Simulation summary

We ran r2SCAN+rVV10 on the reaction O-H* + Mo(NtBu)2(NMe2)2 → O-Mo(NtBu)2(NMe2)* + HNMe2 (Mo(NtBu)2(NMe2)2 = bis(tert-butylimido)bis(dimethylamido)molybdenum) at a full inhibitor layer of acetylacetone (enol) (bound by Hacac + OH* → C5H7O2* + H2O; 3.6 per nm²) on amorphous Al2O3 with 7.2 OH per nm² (1.11 nm² cell) (remark: a surface atom is drawn up, over an unknown barrier; an unconfirmed saddle; one patch of a glass that a learned potential made; the slab has a lower form) and found that its r‡(H–N) for the reacting atoms is 1.27 Å, its r‡(Mo–O) for the reacting atoms is 2.27 Å, its r‡(O–H) for the reacting atoms is 1.25 Å and its r‡(Mo–N) for the reacting atoms is 2.16 Å.
When the reaction O-H* + Hf(NMe2)4 → O-Hf(NMe2)3* + HNMe2 (Hf(NMe2)4 = tetrakis(dimethylamido)hafnium) at a full inhibitor layer of 1,3-dimethylimidazol-2-ylidene (bound by IMe + H* → C5H9N2*; 0.8 per nm²) on amorphous HfO2 with 6.7 OH per nm² (1.19 nm² cell) is calculated with r2SCAN+rVV10 (remark: one patch of a glass that a learned potential made), the r‡(H–N) for the reacting atoms is 1.39 Å, the r‡(Hf–O) for the reacting atoms is 2.70 Å, the r‡(O–H) for the reacting atoms is 1.16 Å and the r‡(Hf–N) for the reacting atoms is 2.18 Å.
We ran r2SCAN+rVV10 on the reaction [C4H9N]H* + HfCp(NMe2)3 → [C4H9N]Hf(C5H5)(NMe2)2* + HNMe2 (HfCp(NMe2)3 = (cyclopentadienyl)tris(dimethylamido)hafnium) at a full inhibitor layer of butylamine (bound by BuNH2 → C4H10N* + ½ H2; 2.5 per nm²) on pristine Ru(0001) (1.57 nm² cell) (remark: an unconfirmed saddle) and found that its reacting H-N distance at the transition state (shorter of two) is 1.04 Å, its TS H···N distance, longer reacting contact is 1.85 Å, its reacting Hf-N distance at the transition state (shorter of two) is 2.35 Å and its TS Hf···N distance, longer reacting contact is 3.16 Å.
We ran r2SCAN+rVV10 on the reaction [C4H8O]H* + Hf(NMe2)4 → [C4H8O]Hf(NMe2)3* + HNMe2 (Hf(NMe2)4 = tetrakis(dimethylamido)hafnium) at a full inhibitor layer of butanal (bound by butanal + H* → C4H9O*; 3.0 per nm²), less one molecule per cell, on hydroxylated monoclinic ZrO2(-111), with 4.5 bridging OH per nm² (1.33 nm² cell) (remark: an unconfirmed saddle) and found that its r‡(H–N) for the reacting atoms is 1.43 Å, its r‡(Hf–O) for the reacting atoms is 2.49 Å, its r‡(O–H) for the reacting atoms is 1.14 Å and its r‡(Hf–N) for the reacting atoms is 2.16 Å.
When the reaction O-H* + Hf(NMe2)4 → O-Hf(NMe2)3* + HNMe2 (Hf(NMe2)4 = tetrakis(dimethylamido)hafnium) at a full inhibitor layer of 3-hexyne (bound by hexyne + H* → C6H11*; 2.7 per nm²), less one molecule per cell, on a-TiO2 with an OH site density of 4.1 sites/nm² (1.46 nm² cell) is calculated with r2SCAN+rVV10 (remark: one patch of a glass that a learned potential made), the r‡(H–N) for the reacting atoms is 1.58 Å, the r‡(Hf–O) for the reacting atoms is 2.35 Å, the r‡(O–H) for the reacting atoms is 1.03 Å and the r‡(Hf–N) for the reacting atoms is 2.38 Å.
When the reaction N-H* + HfCp(NMe2)3 → N-Hf(C5H5)(NMe2)2* + HNMe2 (HfCp(NMe2)3 = (cyclopentadienyl)tris(dimethylamido)hafnium) at a full inhibitor layer of benzotriazole (bound by benzotriazole + NH2* → C6H4N3* + NH3; 3.4 per nm²), less one molecule per cell, on a-Si3N4 slab terminated by NH2 (4.3 nm⁻²) and NH (4.3 nm⁻²) (1.16 nm² cell) is calculated with r2SCAN+rVV10 (remark: one patch of a glass that a learned potential made; the slab has a lower form), the reacting H-N distance at the transition state (shorter of two) is 1.03 Å, the TS H···N distance, longer reacting contact is 1.92 Å, the reacting Hf-N distance at the transition state (shorter of two) is 2.28 Å and the TS Hf···N distance, longer reacting contact is 2.96 Å.
When the reaction O-H* + SiH2(NEt2)2 → O-SiH2(NEt2)* + HNEt2 (SiH2(NEt2)2 = bis(diethylamino)silane) at a full inhibitor layer of (dimethylamino)trimethylsilane (bound by SiMe3(NMe2) + H* → SiC3H9* + C2H7N; 0.7 per nm²) on methylated amorphous SiO2 (a model of SiOCH), with 2.8 Si-CH3 and 1.4 OH per nm² (1.45 nm² cell) is calculated with r2SCAN+rVV10 (remark: an unconfirmed saddle; one patch of a glass that a learned potential made; the slab may have a lower form), the r‡(H–N) for the reacting atoms is 1.05 Å, the r‡(Si–O) for the reacting atoms is 2.34 Å, the r‡(O–H) for the reacting atoms is 1.63 Å and the r‡(Si–N) for the reacting atoms is 1.88 Å.
When the reaction [C6H5N]H* + Mo(NMe2)4 → [C6H5N]Mo(NMe2)3* + HNMe2 (Mo(NMe2)4 = tetrakis(dimethylamido)molybdenum) at a full inhibitor layer of aniline (bound by aniline → C6H6N* + ½ H2; 2.0 per nm²) on pristine W(110) (1.48 nm² cell) is calculated with r2SCAN+rVV10, the reacting H-N distance at the transition state (shorter of two) is 1.19 Å, the TS H···N distance, longer reacting contact is 1.48 Å, the reacting Mo-N distance at the transition state (shorter of two) is 2.11 Å and the TS Mo···N distance, longer reacting contact is 2.31 Å.